Task: estimate the DFT-r2SCAN result for oxygen vacancy (V_O) in amorphous gallium zinc oxide with Ga:Zn = 1:5 (150-atom supercell, sample 4, EF at the CBM, referenced to ½O2) (remark: a learned potential made the glass; not checked against measurements).
Answer: formation energy of the energetically most favourable site, charge +2 2.80 eV and formation energy of the energetically most favourable site, charge 0 3.00 eV

Q: What does HSE06 (relaxed in HSE06) give for interstitial H in amorphous InGaZnO4 of low density (4.75 g/cm³) (168-atom sample no. 4, Fermi level at the conduction band minimum, against ½H2) (remark: a learned potential made the glass; not checked against measurements)?
A: The formation energy of the energetically most favourable site, charge +1 is -0.95 eV, the defect formation energy at the lowest-energy site (q = -1, only the hydride counted for q = -1) is -0.17 eV and the formation energy of a hydroxyl with two nearby trapped electrons at the most stable site in charge state -1 is -0.60 eV.

Q: What does DD-PBE0 give for interstitial H in amorphous In-Ga oxide (In:Ga = 1:1) (180-atom sample no. 8, Fermi level at the conduction band minimum, against ½H2) (remark: a learned potential made the glass; not checked against measurements)?
A: The formation energy of the energetically most favourable site, charge +1 is -0.73 eV, the defect formation energy at the lowest-energy site (q = -1, only the hydride counted for q = -1) is 0.71 eV and the formation energy of a hydroxyl with two nearby trapped electrons at the most stable site in charge state -1 is 0.48 eV.

Q: What does DFT-r2SCAN give for interstitial H in amorphous In-Ga oxide (In:Ga = 2:1) (180-atom sample no. 8, Fermi level at the conduction band minimum, against ½H2) (remark: a learned potential made the glass; not checked against measurements)?
A: The formation energy of the energetically most favourable site, charge +1 is -1.43 eV and the defect formation energy at the lowest-energy site (q = -1, only the hydride counted for q = -1) is 1.46 eV.